The (210) face of orthorhombic HfPtSi (space group No. 62) (slab: large) was studied in the study of adsorption in BEEF-vdW (on RPBE's structures), where its σ_BEEF-vdW(ΔE_ads(C)) equals 0.22 eV, its σ_BEEF-vdW(ΔE_ads(O)) equals 0.27 eV and its spread of the difference between the C* and O* binding energies across the BEEF-vdW ensemble equals 0.31 eV. Within DFT (r2SCAN), v_O^{0} in monoclinic FH3KO4P (space group No. 14) (under oxygen-rich conditions) is found to have an E_form of 3.55 eV. Within r2SCAN+rVV10, monoclinic Ag32RuSe32Sn7 (space group No. 8) is found to have a total magnetic moment per atom of 0.00 Bohr magnetons per atom. Within r2SCAN+rVV10, the (100) face of monoclinic Li2Se3Sn (space group No. 9) (remark: may be polar) is found to have a surface energy σ of 0.48 J/m2. rocksalt calcia was studied in hybrid DFT (HSE06), where its calculated band gap equals 5.31 eV. As measured, CaO (Fm-3m) has a band gap of 6.9 eV (direct, from optical data). monoclinic Cs2S3Si (space group No. 12) (gap: HSE06, wavelength: 589, thickness: 500) was studied in DFT (r2SCAN), where its calculated Kane energy at the minimum direct band gap equals 0.00 eV. tetragonal Ni3Pt4Sc (space group No. 139) was studied in DFT (r2SCAN), where its total magnetic moment per atom equals 0.40 Bohr magnetons per atom. The (101) face of tetragonal PdZn4 (space group No. 87) was studied in DFT (r2SCAN), where its surface energy σ equals 1.26 J/m2.